Simulation summary

compound & space group & case & theory & remark & result \\
\hline
TaSe3 & P21/m & Sr substituting for Ta (site 1 of 2), 1 in 12 & r2SCAN+rVV10 & - & a 10.09 Å; b-axis length 3.570 Å; length of lattice vector c 10.62 Å; average distance from the impurity site to the 8 nearest atoms 2.959 Å; volumetric strain based on volume per atom 4.478 % \\
Hf$_5$NbIn$_2$ & I4/mmm & - & DFT-HSE06 & doubtful: it includes the strain energy of another functional's geometry & ΔH$_f$ -0.10 eV per atom \\
In$_8$P$_7$N & P3m1 & - & MACE-MPA-0+D3(BJ) (machine-learned potential) & - & volume 24.1 Å³/atom \\
ZrPd2Al5 & I4/mmm & (100) surface, 10.2 Å film & DFT-HSE06 & doubtful: it includes the strain energy of another functional's geometry & γ$_{surf}$ 1.72 J/m² \\